Calculated properties

PET-OMat-S (machine-learned potential) predicts that NpOs2Si2 in I4/mmm has an average volume per atom of 17 Å3/atom.
rVV10 gives CoSeCl in C2/m (remark: doubtful: it relaxed to a cell whose proportions differ from the given one's by over 8%) an average volume per atom of 19 Å3/atom.